First-principles data

| crystal | space group | system | theory | remark | ΔE vs. the undeformed cell [meV per atom] | tension-positive uniaxial stress [GPa] |
|---|---|---|---|---|---|---|
| Ba₂O₉SrTi₃ | #25 | +2% strain along the [010] axis, no transverse cell relaxation | rigid-ion Morse (force field) | doubtful | 3.389 | 4.200 |